## alpha-cristobalite SiO<sub>2</sub> (101) surface carrying 4.9 × 10¹⁴ single silanols/cm², band of the C-H stretch of CH bonded to two C and Ir (4 modes per cell) at the reacting site after the step O-H* + Ir(MeCp)(chd) → O-Ir(chd)* + MeCpH (chd = 1,3-cyclohexadiene), A<sub>cell</sub> = 1.6 nm²
DFT (PBEsol) results
remark: such values missed their lab check in r2SCAN+rVV10; the product may have lower forms
harmonic freq. (intensity-weighted avg.): 3073 cm⁻¹